First-principles data

formula	symmetry	case	functional	remark	result	observed
C3 Ge1 O8	C2	-	PBEsol	-	m_h* (harmonic average over directions) 2.056 mₑ; G_VRH 77.15 GPa; aggregate Young's modulus Y (VRH) 180.6 GPa; isotropic Poisson ratio (VRH) 0.171; longitudinal sound velocity v_l (polycrystalline) 7.258 km s⁻¹	-
Mg1 Pb1 Se2	P3m1	-	GLLB-SC	-	m_h* (harmonic average over directions) 0.568 mₑ	-
Hf3N2O3	Cmcm	+1.5% uniaxial strain along [001]	rev-vdW-DF2	-	conduction-band effective mass 0.90 mₑ	-
Bi2 S3 Sb2 Te3	Cm	-	PBE+D3(BJ)	-	volume 29.0 Å^3/atom	-
ZrSi5N8	Pm	-	PBE	-	theoretical band gap E_g 2.64 eV	-
C1 Ni3 Si1	Cmcm	-	PBE	-	largest single-site spin moment (m_max) 0.000 μB	-
O4 Rh1 Sr2	I4/mmm	under 15 GPa pressure	LDA	-	DOS within ~0.2 eV of E_F 0.560 states/eV per atom; largest single-site spin moment (m_max) 0.000 μB	-
Ga2 Se4 Sr1	Cccm	-	PBEsol	doubtful	m_h* (harmonic average over directions) 0.642 mₑ	-
wurtzite SiGe	P63mc	-	LDA	-	theoretical band gap E_g 0.32 eV	Si0.5Ge0.5 (alloy, amorphous): optical gap 1.45 eV (film, hydrogenated a-Si,Ge:H, about 50 at.% Ge, glow discharge, Tauc plot)
C2 N4 Nb5 Ta1	C2/m	+1.6% equibiaxial strain in (010), other strain components zero	PBE	-	DOS within ~0.4 eV of E_F 0.391 states/eV per atom; strain energy 11.41 meV/atom; mean in-plane normal stress in the tension-positive convention 10.23 GPa	-
Ge2 Si2 Ti3 V1	Pmmm	-0.8% isotropic strain within the (001) plane	PBE	-	strain energy 0.847 meV/atom; mean in-plane normal stress in the tension-positive convention -1.093 GPa	-
Ag7 In1 O4	C2/m	-	PBEsol	-	mass density 7.317 g/cm³; mean nearest-neighbour distance 2.080 angstrom; a-axis length 7.278 angstrom; unit-cell parameter b 6.254 angstrom; unit cell dimension c 9.594 angstrom; angle between the a and c axes of the conventional cell 103.9 deg	-